DFT (r2SCAN) predicts that Sc5Hf5Si6 in Amm2, No. 38 has a volume of 19 A^3/atom.
r2SCAN+rVV10 predicts that AgCdInSe3 (100) in Cm, No. 8 (remark: may be polar) has a surface energy per unit area of 0.5 J m-2.
DFT (LDA) gives YMgGe in P-62m a formation energy from the elements of -0.7 eV atom⁻¹.
r2SCAN+rVV10 gives Sc3ZrO6 in Ia-3, No. 206 a magnetic moment of 0.0 μ_B/atom.
hybrid DFT (HSE06) gives ZnTiN2 in P3m1 a calculated E_gap of 2.1 eV.
DFT (r2SCAN) predicts that KSr3Sn11ReO16 in P1, No. 1 has a volume of 19 A^3/atom.
DFT (r2SCAN) predicts that Zn2SiO4-III in Pnma has a formation energy from the elements of -2.2 eV atom⁻¹. In the lab, Zn2SiO4 (R-3) shows a formation enthalpy of -1636.7 kJ/mol (298 K).
the study of adsorption in BEEF-vdW (on RPBE's structures) predicts that Sc5Sb3 (011) in Pnma, No. 62 has a BEEF-vdW error estimate for E_ads(O) of 0.42 eV.
RPBE gives LiAg3In in R-3m (slab: large) (remark: relaxed again to a volume 8% larger than its try's) a ΔE_ads(OOH) at the RPBE level of 2.65 eV.
DFT (r2SCAN) predicts that a dilute Nb solute in HfTaC2 in R-3m has a solution energy of Nb relative to its pure element of -1.32 eV, a dissolution energy of niobium at saturation of -0.02 eV and a misfit volume of Nb of 0.4 Å³.
DFT (r2SCAN) gives Zr3CoGa3 in Cmcm a volume of 18 A^3/atom.
r2SCAN+rVV10 predicts that Cd3BeSe4 (110) in P-43m, No. 215 has a surface energy per unit area of 0.5 J m-2.
hybrid DFT (HSE06) predicts that Sr3Ga2O6 in I4/mmm, No. 139 has a calculated smallest direct band-gap energy E_g,dir of 3.62 eV and a calculated E_g^SOC of 2.90 eV.
r2SCAN+rVV10 gives a neutral Ge vacancy in CuGeAsTe in R3m a ΔM_tot per vacancy of 0.00 Bohr magnetons.
hybrid DFT (HSE06) gives Lu16HfZr15O56 in Cm, No. 8 a calculated E_gap of 5.8 eV.
DFT (r2SCAN) gives HfZrIr in Pnma, No. 62 a shear modulus of elasticity of 48 GPa and an E-modulus of 129 GPa.
hybrid DFT (HSE06) predicts that GdAlO3 perovskite in Pnma, No. 62 has a formation energy from the elements of -3.4 eV atom⁻¹. Measurements on it find a formation enthalpy of -1785 kJ/mol, or -3.7001 eV/atom (perovskite, 298 K).
the study of adsorption in HSE06 (starting from r2SCAN+rVV10's structures) predicts that chalcopyrite CdSnP2 (102) has an energy of adsorption of CO from the Heyd–Scuseria–Ernzerhof (HSE06) functional of -0.86 eV.
QSGW with the vertex predicts that chalcopyrite CdSiAs2 has a QP energy gap at the vertex-corrected QSGW level of 1.53 eV and a smallest direct gap in vertex-corrected quasiparticle self-consistent GW of 1.53 eV. When it is measured, the band gap is 1.6 eV.
DFT (r2SCAN) gives Hf2InB in P63/mmc a formation energy from the elements of -0.5 eV atom⁻¹.
r2SCAN+rVV10 predicts that a neutral zinc vacancy defect (Vac(Zn)) in Mg2ZnAs2 in P3m1, No. 156 has a ΔM_tot per vacancy of 0.00 Bohr magnetons.
the study of a defect in HSE06 (with r2SCAN+rVV10's lattice and size correction) gives iron substituting for beryllium (Fe(Be)) in ZnBeTe2 in P-4m2, No. 115 a HSE06 acceptor ionisation energy of the defect, measured from the top of the valence band of 1.75 eV and a depth of the deepest CTL from the closest band edge (HSE06 hybrid functional) of 0.76 eV.
r2SCANh predicts that Ag8Ga7AlO16 in C2/m has a volume of 12 A^3/atom.
DFT (r2SCAN) predicts that Sc15C19 in P4/mnc, No. 128 has a B_0 of 141 GPa.
DFT (r2SCAN) gives NdCo9Ga4 (001) in I4/mcm, No. 140 a surface energy per unit area of 1.8 J m-2.
r2SCAN+rVV10 predicts that Ag2Ga2Se3S (20-1) in C2, No. 5 has a surface energy per unit area of 0.5 J m-2.
DFT (r2SCAN) predicts that interstitial C in Sc4C3 in I-43d (remark: may include the filling of a band) has a single-atom carbon binding energy in the host of -1.19 eV.
DFT (r2SCAN) predicts that Nd2Ni2Ag in Cmmm, No. 65 has a volume of 21 A^3/atom.
r2SCAN+rVV10 gives NaRhTe2 in P-3m1 a theoretical density of 6.40 g/cm³, a formation energy ΔE_cp relative to the most competing phases of 10 meV/atom and an E_coh of 3.68 eV atom⁻¹.
DFT (r2SCAN) gives gamma-Ca2GeO4 a formation energy from the elements of -2.8 eV atom⁻¹.
an optimally tuned hybrid with spin-orbit coupling predicts that Li2BrCl in P3m1, No. 156 has a calculated E_gap of 8.4 eV.
DFT (r2SCAN) gives Ti3Pd5 (001) in P4/mmm, No. 123 a surface energy per unit area of 1.9 J m-2.